Bi2O2Se(112) (I4/mmm)/Ba2HfS4(110) (I4/mmm) heterostructure / r2SCAN+rVV10 with HSE06 band edges / valence band step from Ba2HfS4 to Bi2O2Se: 0.15 eV
GeSe(100) (Pnma)/GaN(110) (F-43m) heterostructure / r2SCAN+rVV10 with HSE06 band edges / valence band step from GaN to GeSe: 1.32 eV / conduction band step from GaN to GeSe: -0.35 eV
InAs(110) (F-43m)/AlInAs2(100) (P-4m2) [zincblende (110)] heterostructure / r2SCAN+rVV10 (remark: not checked against measurements) / valence band step from AlInAs2 to InAs: 0.15 eV / conduction band step from AlInAs2 to InAs: -0.95 eV
PbTiO3(100) (Pm-3m)/CaSnO3(010) (Pnma) heterostructure / r2SCAN+rVV10 with HSE06 band edges / valence band step from CaSnO3 to PbTiO3: 1.31 eV / conduction band step from CaSnO3 to PbTiO3: -0.19 eV